{"formula": "θ-aluminum oxide", "sg": "C2/m", "case": "complex formed by F on the O site and Ga on the Al site, charge state 0, S = 1/2, at the Al site coordinated by 4 O (average distance 1.77 Å) and the O site coordinated by 3 Al (average distance 1.83 Å), approximately Cs symmetry", "xc": "DD-PBE0 on HSE06 geometries", "remark": "this charge is never the stable one", "net spin on all the Al atoms [electrons]": 0.06, "net spin on all the F atoms [electrons]": 0.12, "net spin on all the Ga atoms [electrons]": 0.46, "net spin on all the O atoms [electrons]": 0.36}
{"formula": "wurtzite AlN", "sg": "P63mc", "case": "Zr on Al's site next to Zr on Al's site, charge +1, spin 1/2, about Cs symmetry", "xc": "r2SCAN on HSE06 geometries", "net spin on all the Al atoms [electrons]": 0.12, "net spin on all the N atoms [electrons]": 0.29, "net spin on all the Zr atoms [electrons]": 0.59}
{"formula": "zircon-type hafnium silicate", "case": "complex formed by Al on the Si site and P on the Si site, q = -1, S = 1/2, approximately C1 symmetry", "xc": "DD-PBE0 on HSE06 geometries", "remark": "this charge is never the stable one", "net spin on all the Al atoms [electrons]": 0.00, "net spin on all the Hf atoms [electrons]": 0.04, "net spin on all the O atoms [electrons]": 0.47, "net spin on all the P atoms [electrons]": 0.48, "net spin on all the Si atoms [electrons]": 0.01}